First-principles data

SevenNet-l3i5+D3(BJ) (machine-learned potential) predicts that RbScZnCl$_{6}$ [P312] has a G$_{Hill}$ of 7.34 GPa, a Hill-averaged Young's modulus of 19.60 GPa, an elastic stiffness constant C$_{11}$ of 41.87 GPa, an elastic stiffness constant C$_{12}$ of 21.24 GPa, an elastic stiffness constant C$_{13}$ of 15.39 GPa and an elastic stiffness constant C$_{33}$ of 17.11 GPa.

EAM (force field) gives Mo$_{2}$Al [I4/mmm] (remark: doubtful: it relaxed to a cell whose proportions differ from the given one's by over 8%) a G$_{Hill}$ of 67.41 GPa, a Hill-averaged Young's modulus of 176.5 GPa, an elastic stiffness constant C$_{11}$ of 252.3 GPa, an elastic stiffness constant C$_{12}$ of 101.5 GPa, an elastic stiffness constant C$_{13}$ of 115.1 GPa and an elastic stiffness constant C$_{33}$ of 220.0 GPa.

PET-OMat-S (machine-learned potential) predicts that Pt$_{5}$SiP [P4/mmm] has a G$_{Hill}$ of 42.87 GPa, a Hill-averaged Young's modulus of 120.6 GPa, an elastic stiffness constant C$_{11}$ of 267.9 GPa, an elastic stiffness constant C$_{12}$ of 245.0 GPa, an elastic stiffness constant C$_{13}$ of 154.7 GPa and an elastic stiffness constant C$_{33}$ of 299.8 GPa.

SevenNet-l3i5 (machine-learned potential) predicts that Y$_{3}$ZnIn$_{2}$Al$_{3}$ [P-62m] has a G$_{Hill}$ of 23.01 GPa, a Hill-averaged Young's modulus of 61.97 GPa, an elastic stiffness constant C$_{11}$ of 87.55 GPa, an elastic stiffness constant C$_{12}$ of 52.29 GPa, an elastic stiffness constant C$_{13}$ of 55.73 GPa and an elastic stiffness constant C$_{33}$ of 106.6 GPa.

SevenNet-0+D3(BJ) (machine-learned potential) gives Ca2BiSbO6 [C2/m] a G$_{Hill}$ of 46.00 GPa, a Hill-averaged Young's modulus of 123.3 GPa, a polycrystalline Poisson's ratio ν (Hill average) of 0.340, a polycrystalline P-wave velocity of 5.627 km/s, a transverse sound velocity v$_{t}$ of the polycrystalline aggregate of 2.770 km/s and a θ$_{D}$ from the mean sound velocity of 383.9 K.

DFT-PBEsol predicts that LaTi$_{2}$TaO$_{8}$ [I-4m2] has a G$_{Hill}$ of 54.90 GPa, a Hill-averaged Young's modulus of 149.7 GPa, an elastic stiffness constant C$_{11}$ of 321.5 GPa, an elastic stiffness constant C$_{12}$ of 78.22 GPa and an elastic stiffness constant C$_{13}$ of 120.0 GPa.

DFT (r2SCAN) gives Cd$_{3}$SnS$_{3}$Se [R3m] a G$_{Hill}$ of 31.98 GPa, a Hill-averaged Young's modulus of 83.69 GPa, an elastic stiffness constant C$_{11}$ of 115.4 GPa, an elastic stiffness constant C$_{12}$ of 52.32 GPa, an elastic stiffness constant C$_{13}$ of 52.81 GPa and an elastic stiffness constant C$_{33}$ of 108.8 GPa.

EAM (force field) gives NiCu$_{3}$Al$_{2}$ [P-3m1] a G$_{Hill}$ of 24.45 GPa, a Hill-averaged Young's modulus of 66.59 GPa, an elastic stiffness constant C$_{11}$ of 115.4 GPa, an elastic stiffness constant C$_{12}$ of 59.28 GPa, an elastic stiffness constant C$_{13}$ of 53.81 GPa and an elastic stiffness constant C$_{33}$ of 163.8 GPa.

PET-OMAD-S (machine-learned potential) predicts that Ge9Sn5 [R3m] has a G$_{Hill}$ of 25.31 GPa, a Hill-averaged Young's modulus of 65.34 GPa, an elastic stiffness constant C$_{11}$ of 89.86 GPa, an elastic stiffness constant C$_{12}$ of 33.68 GPa, an elastic stiffness constant C$_{13}$ of 31.28 GPa and an elastic stiffness constant C$_{33}$ of 96.01 GPa.

PET-OMat-S (machine-learned potential) gives BaPtGaSn$_{2}$ [I4mm] a G$_{Hill}$ of 28.30 GPa, a Hill-averaged Young's modulus of 73.03 GPa, an elastic stiffness constant C$_{11}$ of 91.86 GPa, an elastic stiffness constant C$_{12}$ of 32.77 GPa, an elastic stiffness constant C$_{13}$ of 44.65 GPa and an elastic stiffness constant C$_{33}$ of 95.83 GPa.

PET-MAD-S 1.6 (machine-learned potential) gives HfMo$_{5}$ [P4/mmm] a G$_{Hill}$ of 95.23 GPa, a Hill-averaged Young's modulus of 241.6 GPa, an elastic stiffness constant C$_{11}$ of 326.4 GPa, an elastic stiffness constant C$_{12}$ of 107.3 GPa, an elastic stiffness constant C$_{13}$ of 101.0 GPa and an elastic stiffness constant C$_{33}$ of 295.4 GPa.

DFT-PBEsol predicts that CsRbCaF$_{4}$ [I4mm] has a G$_{Hill}$ of 16.80 GPa, a Hill-averaged Young's modulus of 43.86 GPa, an elastic stiffness constant C$_{11}$ of 79.63 GPa, an elastic stiffness constant C$_{12}$ of 15.70 GPa and an elastic stiffness constant C$_{13}$ of 20.47 GPa.